DFT (PBEsol) run on RuCo5 [C2/m], (100) biaxial strain, ε = -1% finished: unit-cell edge length a = 12.96 angstrom, b-axis lattice constant = 2.468 angstrom, c lattice constant = 4.281 angstrom, mass per unit volume = 10.17 g/cc, mean distance to the closest neighbouring atom = 2.437 angstrom, minimum distance from Co to its nearest neighbors = 2.414 angstrom
r2SCAN meta-GGA run on Pb3Cd2Se5 [C2/m] finished: unit-cell edge length a = 13.20 angstrom, b-axis lattice constant = 6.065 angstrom, c lattice constant = 9.377 angstrom, mass per unit volume = 7.653 g/cc, mean distance to the closest neighbouring atom = 2.863 angstrom, lattice parameter β (conventional cell) = 134.1 deg
DFT (PBEsol) run on NaMnO2 [P2/c], (010) biaxial strain, ε = -0.8% finished: unit-cell edge length a = 2.810 angstrom, b-axis lattice constant = 6.321 angstrom, c lattice constant = 5.495 angstrom, mass per unit volume = 4.343 g/cc, mean distance to the closest neighbouring atom = 2.011 angstrom, minimum distance from Na to its nearest neighbors = 2.325 angstrom [observed: unstrained NaMnO2 (β, Pmmn): density = 4.2 g/cm³]
DFT (PBE) run on InSbO2S2 [Cmmm] finished: unit-cell edge length a = 6.761 angstrom, b-axis lattice constant = 9.140 angstrom, c lattice constant = 3.510 angstrom, mass per unit volume = 5.095 g/cc, mean distance to the closest neighbouring atom = 2.221 angstrom